We ran HSE06 on the (110) RuWO$_{5}$ surface (Pmma, orthorhombic) (thickness t = 4.0 Å) (remark: doubtful: it includes the strain energy of another functional's geometry) and found that its E$_{surf}$ is 1.33 J m⁻².
We ran r2SCAN on the (010) InTaO$_{3}$ surface (C2/m, monoclinic) (thickness t = 8.3 Å) and found that its E$_{surf}$ is 0.85 J m⁻².